When the (010) facet of Ga₂Al₃As₄Sb in Imm2 (film thickness 6.1 Å) is calculated with PET-MAD-S 1.6 (machine-learned potential), the specific surface energy is 0.77 J/m^2.

We ran SevenNet-l3i5 (machine-learned potential) on the (112̄0) facet of barium calcium copper silicide (BaCaCu₂Si₂) in P3̄m1 (film thickness 4.1 Å) and found that its specific surface energy is 0.91 J/m^2.

We ran rev-vdW-DF2 on the (110) facet of lutetium zirconium oxide (Lu₂ZrO₅) in Cmcm (film thickness 7.6 Å) (remark: doubtful: it includes the strain energy of another functional's geometry) and found that its specific surface energy is 0.99 J/m^2.

When the (010) facet of TlHClBr in Cm (film thickness 12.5 Å) is calculated with HISS (remark: doubtful: it includes the strain energy of another functional's geometry), the specific surface energy is 0.05 J/m^2.